DFT results

[r2SCAN] B₃CoW₄ [I4/mcm, #140]: E_f = -0.32 eV atom⁻¹
[r²SCAN+rVV10] PaPbSb [P4/nmm]: E_f = -0.41 eV atom⁻¹
[PBE] ErRuSi [Pnma, #62]: E_f = -0.83 eV atom⁻¹
[r²SCAN+rVV10] Fe₂NO [Cm, #8]: E_f = -0.75 eV atom⁻¹